(101)-oriented tetragonal Au3 Mg2 Ti1 surface (space group P4/mmm, tetragonal), 12.1 Å film | PBEsol+DMFT | largest local d moment surviving at long times in the paramagnet 0.839 μ_B | instantaneous d-shell moment (maximum over sites) 1.792 μ_B | quasiparticle mass enhancement factor m*/mb 1.608
(11-20)-oriented rhombohedral Co1 Cu1 Sn4 surface (space group R-3m, rhombohedral), 4.4 Å film | PBEsol+DMFT | largest local d moment surviving at long times in the paramagnet 0.416 μ_B | instantaneous d-shell moment (maximum over sites) 1.415 μ_B | quasiparticle mass enhancement factor m*/mb 1.376
triclinic C4 Hg1 Mn1 N4 S4 (space group P1, triclinic), neutral C-on-N antisite defect (C_N), 28-atom cell | PBEsol+DMFT | largest local d moment surviving at long times in the paramagnet 4.711 μ_B | instantaneous d-shell moment (maximum over sites) 4.742 μ_B
monoclinic Mg3 Ru2 Y4 (space group P2/m, monoclinic) | PBEsol+DMFT | largest local d moment surviving at long times in the paramagnet 0.072 μ_B | instantaneous d-shell moment (maximum over sites) 1.461 μ_B
PtNi3 (space group I4/mmm), (100) surface, 5.4 Å film | PBEsol+DMFT | largest local d moment surviving at long times in the paramagnet 0.829 μ_B | instantaneous d-shell moment (maximum over sites) 1.071 μ_B | quasiparticle mass enhancement factor m*/mb 4.491
Fe4 Ni1 Pt1, film with its surfaces parallel to the (110) planes, about 8 Å thick (on the ordered crystal's own axes) | PBEsol+DMFT | largest local d moment surviving at long times in the paramagnet 2.621 μ_B | instantaneous d-shell moment (maximum over sites) 2.829 μ_B
orthorhombic La2 Ni1 S1 (space group Cmcm, orthorhombic) | PBEsol+DMFT | largest local d moment surviving at long times in the paramagnet 0.055 μ_B | instantaneous d-shell moment (maximum over sites) 1.012 μ_B | quasiparticle mass enhancement factor m*/mb 1.094
Nb3NiSe6 (space group P6322), Ga substituting for Ni, 1 in 4 | PBEsol+DMFT (remark: not the ground state) | largest local d moment surviving at long times in the paramagnet 0.589 μ_B | instantaneous d-shell moment (maximum over sites) 1.714 μ_B
tetragonal Fe1 Mn4 Ni15 (space group P4/mmm, tetragonal), Al on the Ni site (Al_Ni) (site 1 of 6), 6.67% Al | PBEsol+DMFT | largest local d moment surviving at long times in the paramagnet 3.393 μ_B | instantaneous d-shell moment (maximum over sites) 3.579 μ_B
Nb4AlC3 (space group P63/mmc), Fe substituting for Al, 25% Fe | PBEsol+DMFT | largest local d moment surviving at long times in the paramagnet 2.077 μ_B | instantaneous d-shell moment (maximum over sites) 2.534 μ_B
trigonal C1 Mo4 N4 Ta1 (space group P3m1, trigonal), Cr on the Mo site (Cr_Mo) (site 1 of 4), 25% Cr | PBEsol+DMFT | largest local d moment surviving at long times in the paramagnet 1.224 μ_B | instantaneous d-shell moment (maximum over sites) 2.252 μ_B
orthorhombic Mn2 O8 W1 Zr1 (space group Cmmm, orthorhombic) | PBEsol+DMFT (remark: not the ground state) | largest local d moment surviving at long times in the paramagnet 3.884 μ_B | instantaneous d-shell moment (maximum over sites) 3.965 μ_B